Zr₂SrBaO₆ (space group Imm2, #44), under 16 GPa pressure; r²SCAN; effective mass of electrons 0.65 mₑ
InAgNCl (space group R3m, #160); LAK (remark: doubtful: the gap is so narrow that the bands may be inverted); effective mass of electrons 0.06 mₑ
yttrium niobate (space group P4̄m2, #115), under 2 GPa pressure; GGA-PBEsol (remark: doubtful); effective mass of electrons 0.60 mₑ
defect chalcopyrite mercury thiogallate (space group I4̄, #82); SCAN; effective mass of electrons 0.21 mₑ
PZT 50/50 (space group I4mm, #107), -2% biaxial strain parallel to (001); GGA-PBEsol (remark: doubtful); effective mass of electrons 0.86 mₑ
Al2SeS (space group P-6m2); r2SCAN+D3(BJ); effective mass of electrons 0.76 mₑ
PbSrHfSnO6 (space group Pmmm), at 12 GPa; SCAN; effective mass of electrons 0.52 mₑ
hexagonal boron nitride, +1% biaxial strain parallel to (0001); LDA; effective mass of electrons 0.51 mₑ
zinc-blende aluminum arsenide (space group F4̄3m, #216), -0.5% biaxial strain parallel to (001); GLLB-SC (remark: doubtful); effective mass of electrons 0.33 mₑ [observed: unstrained AlAs (zincblende, F-43m): electron mass = 0.35 m_e (300 K)]
AlScLa₂O₆ (space group P4/mmm, #123); r²SCAN; effective mass of electrons 0.60 mₑ
scandium tantalate (space group Cmc2₁, #36); r²SCAN (remark: doubtful); effective mass of electrons 2.11 mₑ
lanthanum scandate (space group P2/m, #10); rev-vdW-DF2; effective mass of electrons 1.32 mₑ
ordered Ge₀.₂₅Si₀.₇₅O₂ (space group C2, #5); LAK; effective mass of electrons 0.53 mₑ
GeTiO₃ (space group I4/m, #87), under 0.5 GPa pressure; GGA-PBEsol; effective mass of electrons 0.80 mₑ
MoAsF (space group R3m, #160), +1.5% uniaxial deformation along [11̄00]; r²SCAN (remark: doubtful); effective mass of electrons 0.92 mₑ
ordered Ge₀.₇Si₀.₃ (space group R3m, #160), under 1 GPa pressure; LDA; effective mass of electrons 0.26 mₑ
Al₂LiNaO₄ (space group Pc, #7), +2% biaxial strain parallel to (100); WC; effective mass of electrons 0.44 mₑ
SnSi₅C₆ (space group P3m1, #156), -1.5% uniaxial deformation along [112̄0]; GFN1-xTB (tight binding) (remark: doubtful); effective mass of electrons 0.83 mₑ
Ge3Br2I4 (space group P-3m1); optB88-vdW; effective mass of electrons 0.52 mₑ
Tl₃PBr₆ (space group Fm3̄m, #225); GGA-PBE; effective mass of electrons 0.14 mₑ
ordered Ge₀.₁₂₅Si₀.₈₇₅ (space group R3m, #160), -1.5% biaxial strain parallel to (0001); GFN1-xTB (tight binding); effective mass of electrons 0.33 mₑ
ordered GaSe₀.₅S₀.₅ (space group P3m1, #156), -4.5% (0001) biaxial strain, out-of-plane dimension fixed; PBE+D3(BJ); effective mass of electrons 0.45 mₑ
Sn₂SrCaO₆ (space group Amm2, #38); r2SCAN+D3(BJ); effective mass of electrons 0.24 mₑ
Zn₃CdS₂Se₂ (space group P3m1, #156); GGA-PBEsol; effective mass of electrons 0.12 mₑ